Computed values

TiPd4 intermetallic (space group I4/m) by mBEEF (remark: doubtful: it includes the strain energy of another functional's geometry) -> ΔEf -0.53 eV atom⁻¹
Ba3Pd4Zn4 intermetallic (space group I-43m) by MACE-MPA-0 (machine-learned potential) -> ΔEf -0.48 eV atom⁻¹